First-principles data

HSE06 with spin-orbit coupling predicts that Sn2CaCs3Br9 [Ima2, no. 46] has an Eg,dir − Eg (HSE06+SOC) of 0.00 eV and a decrease in the HSE06 bandgap on including SOC of 0.26 eV.
r2SCAN+rVV10 predicts that BeTe [P4_2/mnm, no. 136] has a formation enthalpy of -0.38 eV/atom.
r²SCAN predicts that La2HfN3 [P-3m1] has a ρ of 8.83 g/cm³, an energy relative to competing phases of 61 meV/atom, a cohesive energy of 6.40 eV/atom and a density of states at the Fermi energy of 0.21 per eV per atom.
r2SCAN+U, at the ground state's structure gives LaOI [P4/nmm, no. 129] an estimated EC − E_5d(Ce³⁺) of 0.60 eV.
r²SCAN predicts that CdNdBaPSe2 [Cmcm, no. 63] has a formation enthalpy of -1.65 eV/atom.
r²SCAN gives Re3Mo4W5Si24 [C2/m, no. 12] a shear modulus of elasticity of 187 GPa and a Young's modulus of 441 GPa.
r²SCAN gives MgBeSc2O5 [Pbam] a bulk modulus B of 168 GPa.
r²SCAN predicts that Pb12Au7Ba2 [P-3, no. 147] has a formation enthalpy of -0.28 eV/atom.
r²SCAN predicts that BiY2N [P4/nmm, no. 129] has a ρ of 7.11 g/cm³, an energy relative to competing phases of 38 meV/atom, a cohesive energy of 5.33 eV/atom and a density of states at the Fermi energy of 0.06 per eV per atom.
r²SCAN gives Re2O7 [P2_12_12_1, no. 19] a shear modulus of elasticity of 16 GPa and a Young's modulus of 37 GPa.
r²SCAN gives Cs2La3Y3Ge5Se7 [P1] a net magnetic moment μ of 0.00 μ_B/atom.
the study of adsorption in HSE06+D4 (starting from r2SCAN+rVV10's structures) predicts that a stannite CoCu2SiS4(001) slab (slab: large) has a CO adsorption energy (HSE06+D4) of -0.71 eV.
r²SCAN predicts that AlFeW9 [P4/nmm, no. 129] has an atomic volume of 15.4 Å^3/atom.
r²SCAN gives La3Mg2Ag4As6 [P31m] a ρ of 6.30 g/cm³, an energy relative to competing phases of 20 meV/atom, a cohesive energy of 3.83 eV/atom and a density of states at the Fermi energy of 0.34 per eV per atom.
r2SCAN+rVV10 gives La4TlNa3Se8 [R-3m, no. 166] a net magnetic moment μ of 0.00 μ_B/atom.
r²SCAN gives ScHfRe3Al [P63mc] a net magnetic moment μ of 0.00 μ_B/atom.